{"formula": "Cu3AsTe4", "sg": "I-42m", "case": "+1% uniaxial strain along [100]", "xc": "r2SCAN", "volume per atom [Å³ per atom]": 26.6}
{"formula": "ordered Ba0.5Ca0.5N6", "sg": "Pm", "xc": "SCAN+rVV10", "volume per atom [Å³ per atom]": 14.2}